Relaxed structures from a DFT study of a Ga vacancy near the interface of Al2SiO5 on GaN(0001)

They can include metastable forms and reference structures, such as a clean host or a free molecule. Learned potentials proposed many of the starting structures, and made any amorphous part.

A periodic cell (Al60Ga149H8N150O152Si30, charge +4, net moment 1 μB), relaxed in HSE06:
549
Lattice="11.037 11.47 0 -11.92 11.47 0 0.5053 -0.5656 23.5528" pbc="T T T"
N -4.236 8.602 0.047
N 0.999 10.151 0.043
N -8.31 12.378 0.014
N 3.151 12.404 0.029
N 0.456 1.658 0.079
N -3.412 5.554 0.084
N -1.192 7.853 0.071
N 7.249 8.622 0.051
N -10.488 10.15 0.07
N -2.09 10.873 0.073
N 9.393 10.884 0.113
N 0.036 13.141 0.052
N 2.257 15.44 0.088
N -3.833 17.033 0.082
N -1.631 19.326 0.079
N 2.702 3.967 0.232
Ga 3.648 7.562 0.512
Ga -5.62 9.83 0.548
Ga -3.446 12.199 0.475
Ga 8.015 12.2 0.495
Ga -6.504 12.959 0.461
Ga 4.945 12.97 0.492
Ga -4.307 15.207 0.53
Ga 7.126 15.205 0.541
Ga -7.319 16.016 0.509
Ga 3.198 19 0.519
Ga 1.366 5.376 0.565
Ga -1.626 6.021 0.602
Ga -4.792 6.828 0.617
Ga 5.855 9.85 0.55
Ga -8.65 10.525 0.57
Ga 2.824 10.57 0.58
Ga -9.69 13.571 0.637
Ga -1.218 14.481 0.628
Ga 4.066 15.984 0.574
Ga 0.983 16.773 0.622
Ga -2.029 17.484 0.608
Ga -5.198 18.318 0.61
Ga -0.795 3.007 0.656
Ga 0.578 8.366 0.654
Ga -2.543 9.09 0.714
Ga -0.328 11.395 0.706
Ga 1.807 13.67 0.681
Ga 0.15 19.804 0.663
Ga -2.974 20.56 0.727
Ga -11.809 11.382 0.761
N -3.873 3.739 2.519
N -7.863 7.561 2.53
N 3.622 7.568 2.531
N -5.628 9.883 2.526
N 5.852 9.888 2.527
N -8.715 10.61 2.541
N 2.762 10.623 2.55
N -3.438 12.162 2.47
N 8.039 12.164 2.491
N -6.496 12.92 2.451
N 4.96 12.916 2.479
N -4.303 15.217 2.511
N -7.358 15.988 2.543
N -0.759 2.976 2.639
Ga 2.764 4.013 2.574
N 1.408 5.322 2.576
N -1.66 6.046 2.571
N -4.76 6.813 2.581
N 0.562 8.341 2.594
N -2.532 9.105 2.636
N -0.342 11.385 2.627
N -9.595 13.645 2.614
N 1.856 13.665 2.609
N -1.22 14.456 2.582
N 4.071 15.967 2.551
N 0.988 16.771 2.58
N -2.086 17.52 2.572
N -5.182 18.295 2.582
N 0.124 19.819 2.603
N -11.795 11.433 2.709
N -2.956 20.594 2.651
Ga 4.963 6.321 3.132
Ga -5.18 11.649 3.148
Ga -8.229 12.373 3.122
Ga -6.053 14.688 3.115
Ga -2.573 2.466 3.164
Ga -0.357 4.781 3.187
Ga -3.449 5.527 3.166
Ga -6.538 6.284 3.158
Ga 1.893 7.091 3.203
Ga -1.21 7.829 3.217
Ga -4.321 8.591 3.193
Ga 7.168 8.616 3.188
Ga -7.39 9.326 3.158
Ga 4.086 9.358 3.163
Ga -10.462 10.118 3.24
Ga 1.009 10.134 3.22
Ga -2.118 10.901 3.21
Ga 9.36 10.918 3.236
Ga 6.274 11.664 3.164
Ga 3.205 12.402 3.187
Ga 0.095 13.178 3.236
Ga -2.987 13.936 3.15
Ga 5.388 14.698 3.151
Ga 2.31 15.469 3.184
Ga -0.769 16.241 3.203
Ga -3.858 17.004 3.164
Ga 1.445 18.532 3.225
Ga -1.64 19.294 3.229
Ga 0.587 1.747 3.296
N -2.563 2.456 5.13
N -0.378 4.766 5.148
N -3.459 5.518 5.132
N -6.541 6.281 5.123
N 4.942 6.305 5.111
N 7.164 8.618 5.148
N -7.402 9.332 5.138
N 4.068 9.345 5.136
N -5.177 11.646 5.125
N 6.279 11.653 5.132
N -8.09 12.207 5.055
N 3.19 12.399 5.15
N -2.979 13.924 5.116
N -6.069 14.683 5.098
N 5.382 14.693 5.115
N 2.296 15.456 5.147
N -3.876 16.996 5.134
N 1.872 7.07 5.163
N -1.212 7.832 5.173
N -4.322 8.589 5.153
N -10.493 10.13 5.202
N 0.994 10.135 5.172
N -2.104 10.887 5.161
N 9.393 10.927 5.19
N 0.101 13.167 5.186
N -0.781 16.231 5.152
N 1.42 18.533 5.176
N -1.656 19.307 5.181
N 0.683 1.788 5.404
Ga -0.907 3.045 5.841
Ga -1.747 6.079 5.775
Ga -4.797 6.801 5.762
Ga 6.756 6.843 5.756
Ga -7.842 7.541 5.787
Ga 3.644 7.59 5.806
Ga 0.527 8.405 5.825
Ga -2.565 9.111 5.79
Ga 8.933 9.11 5.796
Ga -5.646 9.855 5.777
Ga 5.822 9.876 5.785
Ga -8.732 10.551 5.828
Ga 2.758 10.629 5.817
Ga -0.344 11.394 5.824
Ga -3.41 12.154 5.782
Ga 8.025 12.153 5.809
Ga -6.47 12.918 5.781
Ga 4.942 12.923 5.777
Ga 1.871 13.679 5.806
Ga -1.214 14.449 5.78
Ga -4.249 15.2 5.757
Ga 7.118 15.207 5.766
Ga 4.056 15.972 5.765
Ga -7.056 16.072 5.849
Ga 0.988 16.734 5.788
Ga -2.093 17.508 5.771
Ga 0.108 19.793 5.831
Ga 1.147 5.523 5.894
Ga 11.14 11.33 5.905
N 1.701 2.478 6.04
N 1.851 2.382 7.29
N 4.48 4.481 7.685
N 1.385 5.299 7.734
N -1.673 6.041 7.71
N -4.794 6.795 7.712
N 6.678 6.776 7.701
N -7.851 7.539 7.734
N 3.627 7.553 7.738
N -2.562 9.095 7.743
N 8.903 9.072 7.745
N -5.67 9.866 7.737
N 5.808 9.857 7.736
N -3.417 12.157 7.731
N -6.543 12.927 7.719
N 4.924 12.924 7.723
N -1.235 14.443 7.729
N -4.342 15.19 7.706
N 7.121 15.204 7.715
N 4.041 15.972 7.718
N 0.978 16.735 7.734
N -2.106 17.498 7.711
N -0.875 2.994 7.752
N 0.551 8.361 7.77
N -8.759 10.584 7.785
N 2.736 10.608 7.78
N 11.079 11.315 7.833
N -0.359 11.372 7.787
N 8.032 12.146 7.754
N 1.853 13.668 7.775
N 0.112 19.818 7.783
Ga 2.718 4.053 8.304
Ga -3.462 5.529 8.315
Ga -5.15 11.632 8.35
Ga -3.876 16.996 8.307
Ga 0.323 1.633 8.397
Ga -0.4 4.762 8.4
Ga 4.931 6.304 8.418
Ga 1.875 7.105 8.417
Ga -1.225 7.83 8.369
Ga -4.332 8.567 8.362
Ga 7.128 8.568 8.362
Ga -7.395 9.253 8.44
Ga 4.057 9.336 8.432
Ga -2.123 10.862 8.428
Ga 6.242 11.656 8.352
Ga 3.183 12.39 8.414
Ga 0.074 13.166 8.394
Ga -2.98 13.94 8.381
Ga 8.402 13.934 8.406
Ga -6.087 14.696 8.396
Ga 5.344 14.71 8.37
Ga 2.293 15.467 8.394
Ga -0.777 16.222 8.358
Ga 4.489 17.726 8.404
Ga 1.429 18.505 8.393
Ga -1.665 19.278 8.366
Ga -10.518 10.098 8.517
Ga 0.981 10.149 8.481
Ga 9.282 10.826 8.457
Ga -8.039 12.13 8.523
N 2.711 3.961 10.249
N -3.419 5.535 10.231
N -3.865 17.004 10.223
N 0.481 1.679 10.312
N -2.557 2.476 10.349
N -0.336 4.742 10.312
N 4.915 6.233 10.348
N 1.877 7.035 10.322
N -1.183 7.801 10.296
N 7.114 8.549 10.292
N -4.352 8.559 10.296
N -5.222 11.689 10.259
N 6.246 11.684 10.268
N -2.985 13.954 10.331
N -6.122 14.723 10.311
N 5.355 14.726 10.311
N -0.768 16.216 10.302
N 1.435 18.512 10.319
N -1.637 19.272 10.296
N -7.421 9.284 10.38
N 4.051 9.281 10.377
N 9.28 10.84 10.419
N -2.181 10.851 10.399
N -8.284 12.362 10.376
N 3.182 12.374 10.38
N 0.048 13.155 10.351
N 2.283 15.467 10.359
N 4.484 17.715 10.357
N -10.518 10.157 10.5
N 0.964 10.159 10.486
Ga 2.259 2.181 10.857
Ga -3.909 3.79 10.875
Ga -1.675 6.041 10.871
Ga -4.777 6.767 10.895
Ga 6.705 6.761 10.893
Ga -5.643 9.867 10.912
Ga 5.823 9.871 10.904
Ga 4.944 12.928 10.949
Ga 1.832 13.667 10.891
Ga -4.323 15.259 10.868
Ga -2.103 17.495 10.854
Ga -0.813 2.996 10.994
Ga 4.473 4.487 11.033
Ga 1.406 5.283 10.953
Ga 0.562 8.317 10.957
Ga -2.585 9.014 11.002
Ga 8.879 8.992 11.013
Ga -3.484 12.178 10.973
Ga 7.963 12.166 10.988
Ga -6.498 12.928 10.977
Ga -1.226 14.47 10.985
Ga 0.973 16.756 10.971
Ga 0.113 19.762 10.956
Ga 3.62 7.515 11.118
Ga 2.801 10.585 11.124
Ga -0.445 11.405 11.055
Ga 11.015 11.383 11.061
Ga 4.038 15.964 11.056
Ga 3.175 18.962 11.117
Ga -8.694 10.533 11.153
H -2.473 8.634 12.479
H -2.94 20.086 12.491
O 6.029 10.344 12.601
O -5.472 10.381 12.601
O 2.221 2.066 12.7
O -3.917 3.822 12.714
O -1.695 5.659 12.696
O -4.633 6.398 12.671
O 1.78 13.555 12.745
O -4.366 15.295 12.704
O -2.142 17.133 12.689
O -5.084 17.866 12.667
O 0.502 19.657 12.745
O 1.168 5.426 12.838
O 0.956 8.158 12.752
O -3.582 12.556 12.829
O 7.898 12.55 12.841
O -6.473 13.292 12.805
O 5.006 13.285 12.801
O -0.401 0.377 12.887
O -0.373 3.145 12.865
O 4.107 4.144 12.881
O 3.546 7.032 12.872
O -8.178 10.428 12.889
O 3.298 10.41 12.879
O -0.845 11.847 12.895
O -0.825 14.624 12.877
O 3.704 15.62 12.92
O 0.721 16.918 12.863
O 3.102 18.527 12.886
Al -4.806 13.731 13.433
Al 6.658 13.724 13.43
Al 0.61 1.767 13.516
Al -0.359 4.818 13.501
Al -3.291 5.422 13.522
Al 0.165 13.247 13.522
Al -0.803 16.295 13.502
Al -3.732 16.899 13.514
Al -8.076 13.696 13.601
Al 3.41 13.699 13.609
Al 2.128 6.639 13.781
Al 1.71 18.089 13.81
Al 9.051 11.646 13.896
Al -2.422 11.65 13.887
O -3.342 10.087 13.994
O 8.142 10.082 14.014
Si -5.026 10.081 14.086
Si 6.454 10.068 14.093
Si 0.543 8.807 14.181
Si 0.102 20.271 14.183
Al -5.13 7.036 14.275
Al 6.341 7.032 14.273
Si 4.251 4.756 14.421
O -0.996 8.87 14.446
O -10.15 10.182 14.443
O 1.33 10.184 14.435
Si -8.621 10.782 14.387
Si 2.866 10.779 14.375
Si 3.839 16.217 14.454
O -1.436 20.333 14.465
O -3.359 7.024 14.615
O -5.543 8.646 14.579
O 5.933 8.639 14.599
O 3.003 12.346 14.627
O -8.492 12.353 14.623
O -3.808 18.491 14.611
O 5.543 5.579 14.801
Al -2.65 8.625 14.844
O 5.123 17.056 14.828
O -2.669 4.464 14.864
Al 8.83 8.616 14.854
O -3.127 15.941 14.861
O 2.934 5.501 15.085
O 1.147 7.527 15.068
O -4.805 13.884 15.097
O 6.691 13.87 15.097
O -7.847 14.715 15.112
O 3.654 14.705 15.138
O 2.516 16.966 15.108
O 0.712 18.993 15.07
O 0.799 1.732 15.18
O -5.439 11.182 15.158
O 6.041 11.177 15.156
O 0.335 13.196 15.191
O -0.264 5.245 15.265
O -0.718 16.718 15.273
O -2.212 12.237 15.455
O 9.304 12.23 15.462
O -7.922 10.286 15.837
O 3.557 10.275 15.833
Si -1.689 4.759 16.039
Si -2.144 16.229 16.036
Al 0.102 6.763 16.434
O -2.869 9.234 16.407
O 8.614 9.213 16.423
Al -0.337 18.228 16.441
Al 1.084 0.852 16.578
Al -6.298 11.099 16.648
Al 5.176 11.094 16.642
Al 0.651 12.323 16.582
Si -5.234 13.913 16.593
Si 6.253 13.908 16.591
O -6.602 12.998 16.838
O 4.89 12.988 16.845
Al -8.274 13.881 16.751
Al 3.218 13.874 16.763
O -1.353 3.397 16.896
O -1.768 6.126 16.946
O -10.698 10.605 16.884
O 0.788 10.603 16.881
O -1.812 14.851 16.873
O 1.77 3.514 16.991
Al 2.774 5.046 16.96
Al -2.42 12.824 17.011
Al 9.064 12.802 17.019
O 1.33 14.983 16.987
Al 2.337 16.51 16.981
O -2.221 17.59 16.953
O -5.301 15.358 17.249
O 6.175 15.357 17.237
O -9.21 12.466 17.299
O 2.276 12.461 17.301
O 1.469 6.189 17.414
O -0.304 8.173 17.377
Al -8.813 10.65 17.388
Al 2.667 10.644 17.383
O 1.03 17.66 17.425
O -0.745 19.639 17.386
O -4.133 13.085 17.544
O 7.361 13.088 17.544
Al 0.242 3.252 17.739
O 4.017 3.9 17.733
O 3.901 6.624 17.691
O 6.712 6.788 17.749
Al -0.207 14.721 17.714
O 3.456 18.082 17.709
O -4.766 6.78 17.761
Si -3.325 9.702 17.826
Si 8.15 9.694 17.834
O -4.937 10.134 17.767
O 6.544 10.133 17.765
O 3.577 15.359 17.752
O -0.165 1.396 17.887
O -0.608 12.867 17.881
Si 0.407 9.439 17.962
Si -0.032 20.907 17.965
Al -3.037 6.741 18.223
O -9.44 9.065 18.184
O 2.035 9.061 18.189
O -7.256 10.808 18.206
O 4.223 10.801 18.202
O -2.539 11.189 18.219
O 8.945 11.183 18.222
Al -3.483 18.212 18.227
Al 2.419 7.333 18.436
Si -6.158 6.896 18.541
Si 5.32 6.91 18.527
Al 1.977 18.804 18.45
Al -6.363 15.56 18.601
Al 5.126 15.554 18.604
O -3.019 8.448 18.814
O 8.45 8.447 18.833
O -0.133 4.078 19.232
Al -6.033 10.057 19.21
Al 5.45 10.07 19.213
O -0.219 10.2 19.204
Al -1.157 11.62 19.242
O -0.596 15.578 19.176
O -0.65 21.673 19.212
O -2.619 5.318 19.264
O -6.514 8.301 19.301
O 4.97 8.308 19.3
Al 10.322 11.615 19.251
O -3.083 16.794 19.275
Al -4.379 13.207 19.395
Al 7.103 13.199 19.395
O -2.312 2.548 19.492
O -2.757 14.029 19.475
O 5.378 5.593 19.558
O 4.937 17.051 19.567
Si -1.712 4.093 19.68
O -5.743 14.286 19.667
O 5.767 14.291 19.656
Si -2.152 15.575 19.666
O 2.086 6.925 20.034
O 6.664 11.55 19.966
O -4.808 11.556 19.977
O 1.632 18.46 20.06
O -0.783 0.908 20.905
O -1.222 12.376 20.893
O -6.121 10.024 21.076
O 5.352 10.038 21.082
O -1.366 3.83 21.316
O -2.081 7.29 21.314
O -3.432 9.838 21.349
O -10.16 11.112 21.337
O 1.322 11.101 21.307
O -4.251 13.46 21.347
O 0.984 14.047 21.312
O -1.79 15.303 21.296
O 1.884 16.206 21.314
O -2.52 18.777 21.321
O 1.435 2.575 21.373
O 2.332 4.736 21.401
O -5.123 7.485 21.356
O 6.363 7.508 21.356
O 2.918 9.007 21.376
O -8.547 9.052 21.409
O 8.048 9.868 21.363
O 7.219 13.431 21.364
O 4.173 14.098 21.426
Al -2.046 2.149 21.528
Al -5.814 5.866 21.504
Al 5.678 5.89 21.474
O 0.315 6.04 21.494
Si 2.418 6.378 21.497
O 4.057 6.682 21.525
Al -6.862 8.427 21.508
Al 4.618 8.443 21.508
O 0.234 8.654 21.464
Si -4.711 10.788 21.467
Si 6.76 10.811 21.477
Al -2.47 13.623 21.508
O -7.308 14.15 21.492
Si -5.661 14.422 21.497
Si 5.802 14.407 21.512
O 6.264 15.948 21.515
O -5.216 15.965 21.515
O -0.129 17.517 21.492
Si 1.966 17.835 21.498
O 3.605 18.148 21.518
O -0.212 20.139 21.481
Al 0.451 4.238 21.55
Al 0.029 15.712 21.564
Al -3.545 8.123 21.693
Al 7.942 8.151 21.692
Al 0.402 12.467 21.744
Al 0.823 0.991 21.762
Si -9.958 9.601 21.838
Si 1.523 9.596 21.817
Al 2.612 14.687 21.792
Al 3.047 3.222 21.869
Si -0.598 7.323 21.864
Si -1.036 18.798 21.872
H -7.858 11.792 22.548
H -2.952 4.998 22.618
H -1.58 10.226 22.609
H 9.929 10.24 22.649
H 3.607 11.845 22.564
H -3.359 16.481 22.615
N -4.726 11.124 23.244
N 6.743 11.133 23.26
N -2.003 1.936 23.443
N 2.319 6.56 23.381
N -2.437 13.405 23.418
N -5.568 14.159 23.42
N 5.876 14.162 23.427
N 1.875 18.002 23.381
N 0.195 4.175 23.524
N -6.004 5.712 23.536
N 5.493 5.745 23.534
N -6.833 8.732 23.494
N 4.638 8.756 23.493
N -0.222 15.65 23.515
